First-principles data

CuGaSnSe$_4$ (I$\bar{4}$), at 300 K by r2SCAN+rVV10 => 100 × F$_{cubic}$/F$_{harmonic}$ at classical thermal displacements 20, percentage share of four-phonon interactions in the scattering of heat-conducting phonons 10, 100 × κ$_C$/(κ$_P$ + κ$_C$) 1
K$_3$GeO$_3$(NH$_2$) (P$\bar{1}$), at 300 K by r²SCAN => 100 × F$_{cubic}$/F$_{harmonic}$ at classical thermal displacements 20, percentage share of four-phonon interactions in the scattering of heat-conducting phonons 14, 100 × κ$_C$/(κ$_P$ + κ$_C$) 33